Simulation summary

Calculations on Si–Si bond oxidation by HO₂⁻ in water at a SiH(OH)-Si edge site of the H-capped Si10 cage cluster modeling Si(100) (3 extra explicit H2O, [etchant] = 1 M, multistep oxidation pathway) with ωB97M-V/SMD//B3LYP-D4 (remark: this method missed its lab check) yield an overall free-energy barrier ΔG‡ (25 °C, largest climb from the reactants or any earlier minimum) of 38.4 kJ mol⁻¹, a log10 of the pseudo-first-order Eyring rate constant per bond in s⁻¹ at 25 °C and 1 mol/L etchant of 6.1 and a log_10 of the per-bond second-order Eyring rate constant (M⁻¹ s⁻¹) at 25 °C in the dilute limit of 8.8.